Computed values

## PdPtAu in P4/nmm
r2SCAN results
remark: the magnetic order is undecided
magnetic moment: 0.23 Bohr magnetons per atom

## Cs₂(S₇O₂₂)(SO₃) in P1
r2SCAN+rVV10 results
crystal density: 2.82 g/cm3
energy relative to the most stable decomposition products: 15 meV/atom
cohesive energy: 4.17 eV atom⁻¹

## Pb₂OIF(1 0 0) in Cmme, against: water
band alignment in G0W0 (on r2SCAN's bands) results
remark: about 0.9 eV more on a face of like energy
G0W0 driving force for photocatalytic hydrogen evolution at pH 7: -0.18 eV
lesser of the water reduction and oxidation margins at pH 7 from G_0W_0 band edges of the most stable face: -0.18 eV

## KTl₃MnV₂TeO₁₂ in P1
r2SCAN results
formation enthalpy: -1.81 eV atom⁻¹

## CsLiSn2 in P63/mmc
r2SCAN+rVV10 results
formation enthalpy: -0.38 eV atom⁻¹

## Rb₁₂HgU₅Br₃₆ in P1̄
r2SCAN+U results
remark: the magnetic order is undecided
maximum on-site magnetic moment: 1.95 μB
magnetisation μ0M: 0.05 T
magnetic energy difference ΔE = E_other − EFM (lowest-energy other order): 0.0 meV per magnetic atom

## HfNb₉C₂P₇SBr in R3m
r2SCAN+D4 results
energy relative to the most stable decomposition products: 31 meV/atom
Fermi-level density of states: 0.24 per eV per atom

## HgTeO3 in P-1
r2SCAN results
magnetic moment: 0.00 Bohr magnetons per atom

## K₈Ag₈Mg₈HfSn₇O₃₂ in P1, palladium dopant on a silver site
the study of a defect (r2SCAN+rVV10, along one configuration coordinate) results
room-temperature linewidth of the acceptor emission band: 0.38 eV
defect Huang-Rhys factor S: 5.5

## Ge₁₇Se₂ in R3̄m
r2SCAN+rVV10 results
modulus of elasticity in shear: 46 GPa
Young modulus: 114 GPa

## Mo₄NiC₂(0 0 1) in I4/mmm, no spin
r2SCAN results
E_vac − EF: 3.99 eV

## KYZnTe₃ in Cmcm, neutral tellurium vacancy
r2SCAN+rVV10 results
total magnetic moment change ΔM upon vacancy formation: 0.00 μB

## ordered K₀.₅Li₀.₅YGeS₃ in P2₁/m
PBEsol results
modulus of elasticity in shear: 17 GPa
Young modulus: 41 GPa

## Li₄CaMg₂Si₂N₆(1 3 1̄) in C2/m
r2SCAN results
surface energy γ: 1.10 J m⁻²

## ZrGe₇O₁₆(1 0 2) in P2
r2SCAN results
surface energy γ: 1.02 J m⁻²

## NiPtCuIn(1 1 0) in Pmmm, no spin
r2SCAN results
E_vac − EF: 4.25 eV

## Zr₅Cd₄PbB₈ in P3̄m1
r2SCAN results
formation enthalpy: -0.70 eV atom⁻¹

## NaAgMoO₄ in Imma
r2SCAN results
modulus of elasticity in shear: 22 GPa
Young modulus: 59 GPa

## rutile-type ZrO₂ in P4₂/mnm
r2SCAN+rVV10 results
energy separation to the next conduction band at the CBM: 0.20 eV
closest approach in energy of the top valence band to the next lower band around the VBM: 0.53 eV
hole effective mass in the lightest direction: 1.88 m_e
mh* along the heaviest direction: 2.01 m_e
absolute VBM offset between spin channels: 0.00 eV
vertical energy spacing from the valence band edge to the next band below: 0.55 eV

## NiGe₂(2 1 1) in Fm3̄m, no spin
r2SCAN results
surface energy γ: 0.97 J m⁻²

## Zr2CO in P63mc, (0001) surface
r2SCAN results
surface energy γ: 1.75 J m⁻²

## ZrNbRu₂ in Fm3̄m
r2SCAN results
remark: the magnetic order is undecided
magnetic moment: 0.07 Bohr magnetons per atom

## UB₆O₁₂ in R3̄
HSE06 results
calculated smallest direct band-gap energy Eg,dir: 3.80 eV
bandgap calculated with spin–orbit coupling (SOC): 3.60 eV

## B2 HfNi
r2SCAN results
rms Fermi velocity: 5.29 10⁵ m/s
plasma frequency for light polarized along a: 6.04 eV
ωp,b: 6.04 eV
Drude plasma frequency for E ∥ c: 6.04 eV

## SrLaCdNbO₆ in P2₁
HSE06 results
formation enthalpy: -2.78 eV atom⁻¹

## LiMg₇Hg₂₃BS₃₂ in Cm
HSEsol results
magnetic moment: 0.00 Bohr magnetons per atom

## Hf₄Au₃AlN₂ in P3̄m1
r2SCAN results
crystal density: 13.87 g/cm3
energy relative to the most stable decomposition products: 158 meV/atom
cohesive energy: 5.86 eV atom⁻¹
Fermi-level density of states: 0.42 per eV per atom

## Li₂Ag₄Ca₃Mg₃F₁₈ in P4/mmm
r2SCAN+rVV10 results
bulk modulus B: 87 GPa

## Ti₅Si₄(2 0 1) in P4₁2₁2
r2SCAN results
surface energy γ: 2.16 J m⁻²

## Cu₂NiTiO₄(1 0 0) in P2/c, on: cation
r2SCAN+U results
CO adsorption energy at a metal or metalloid cation site: -2.16 eV
H₂O adsorption energy at a metal or metalloid cation site: -2.48 eV
E_ads(CO) − E_ads(H₂O) on a metal or metalloid ion: 0.32 eV

## Sc₂S₃ in Fddd
r2SCAN+rVV10 results
magnetic moment: 0.00 Bohr magnetons per atom

## ScTaN in P6₃mc
r2SCAN results
magnetic moment: 0.00 Bohr magnetons per atom